| Formula | System | Method | Remark | Result |
|---|---|---|---|---|
| amorphous In-Ga oxide (In:Ga = 1:2) | In atom (bonded to 6 O; 3.04 Å from the defect) at an O vacancy with one H 2.7 Å away (charge -1; as H on metal; the missing O was bonded to 1 In and 2 Ga; the metals nearest to the vacant site are Ga at 0.8 Å, In at 2.3 Å, Ga at 2.8 Å, Ga at 3.2 Å and Ga at 3.5 Å) | LAK on r²SCAN geometries | such values missed their lab check, which had only other elements; a learned potential made the glass; metals trap two of the electrons, and in HSE06 such forms are almost never as stable as charge +1; the sign means little, as η is near 1 | indium-115 quadrupolar coupling C_Q -286 MHz |
| a-InGaZnO (In:Ga:Zn = 3:2:1) | In atom (with a share of the trapped electrons; neighbours O at 2.19, 2.25, 2.27 and 2.27 Å; nearest metal In at 2.98 Å; 2.76 Å from the defect) at interstitial H (charge -1; as a hydroxyl; nearest metals Ga at 2.5 Å, Ga at 2.6 Å, Ga at 2.6 Å, In at 2.8 Å and In at 2.8 Å) | HSE06 on r²SCAN geometries | such values missed their lab check, which had only other elements; a learned potential made the glass; it may ionize in a larger cell; metals trap two of the electrons, and in HSE06 such forms are almost never as stable as charge +1; includes a lasting rearrangement of the glass; the sign means little, as η is near 1 | indium-115 quadrupolar coupling C_Q -144 MHz; η<sub>Q</sub> 1 |
| amorphous In-Ga oxide (In:Ga = 1:5) | In atom (bonded to 5 O and 1 H; to 5 O without the defect; 2.26 Å from the defect) at an O vacancy holding one H (charge +1; as H on metal; the missing O was bonded to 1 In and 2 Ga; nearest metals Ga at 1.8 Å, In at 2.3 Å, Ga at 3.0 Å, Ga at 3.6 Å and Ga at 3.7 Å) | HSE06 on r²SCAN geometries | such values missed their lab check, which had only other elements; a learned potential made the glass; includes a lasting rearrangement of the glass | indium-115 quadrupolar coupling C_Q -316 MHz |
| a-InGaZnO (In:Ga:Zn = 2:1:3) | In atom (bonded to 4 O and 1 H; to 5 O without the defect; 2.07 Å from the defect) at interstitial H (charge -1; as H on metal; nearest metals Ga at 1.6 Å, In at 2.1 Å, In at 2.9 Å, Zn at 3.4 Å and Ga at 3.7 Å) | HSE06 on r²SCAN geometries | such values missed their lab check, which had only other elements; a learned potential made the glass; usually not the lowest form at this charge; includes a lasting rearrangement of the glass; the sign means little, as η is near 1 | indium-115 quadrupolar coupling C_Q -178 MHz |
| amorphous indium gallium oxide with an atomic In:Ga ratio of 1:1 | In atom (bonded to 6 O at 2.05 to 2.49 Å), pristine, quenched model 5 | r²SCAN with semicore states | such values missed their lab check, which had only other elements; a learned potential made the glass; the sign means little, as η is near 1 | indium-115 quadrupolar coupling C_Q 150 MHz |
| amorphous In-Zn oxide (In:Zn = 2:1) | In atom (bonded to 6 O at 2.15 to 2.35 Å), defect-free, quenched sample 5 | LAK on r²SCAN geometries | such values missed their lab check, which had only other elements; a learned potential made the glass | indium-115 quadrupolar coupling C_Q -187 MHz |
| a-InGaZnO (In:Ga:Zn = 5:1:6) | In atom (bonded to 5 O; 2.64 Å from the defect) at interstitial H (charge +1; as a hydroxyl; nearest metals In at 2.6 Å, In at 2.6 Å, Zn at 2.7 Å, Zn at 2.7 Å and In at 3.0 Å) | LAK on r²SCAN geometries | such values missed their lab check, which had only other elements; a learned potential made the glass | indium-115 quadrupolar coupling C_Q -100 MHz |
| amorphous In-Ga-Zn oxide (In:Ga:Zn = 1:4:1) | In atom (bonded to 5 O; 3.58 Å from the defect) at an O vacancy (charge 0; the missing O was bonded to 3 Ga; nearest metals Ga at 1.4 Å, Ga at 1.7 Å, Ga at 2.4 Å, Ga at 3.5 Å and In at 3.6 Å) | HSE06 on r²SCAN geometries | such values missed their lab check, which had only other elements; a learned potential made the glass | indium-115 quadrupolar coupling C_Q 300 MHz |